## amorphous SiO2 with 4.1 OH per nm², reaction O-[C3H9Si]* + HfCp(NMe2)3 → O-Hf(C5H5)(NMe2)2* + [C3H9Si]NMe2 (HfCp(NMe2)3 = (cyclopentadienyl)tris(dimethylamido)hafnium) at a full inhibitor layer of (dimethylamino)trimethylsilane (bound by SiMe3(NMe2) + H* → SiC3H9* + C2H7N; 2.8 per nm²), 1.45 nm² cell
r²SCAN+rVV10 results
remark: an unconfirmed saddle; one patch of a glass that a learned potential made; the slab has a lower form
Bader charge of the reacting O atom at the transition state: -1.67 e
Bader charge of the reacting Si atom at the transition state: 2.98 e
Bader charge of the reacting Hf atom at the transition state: 2.37 e
Bader charge of the reacting N atom at the transition state: -1.23 e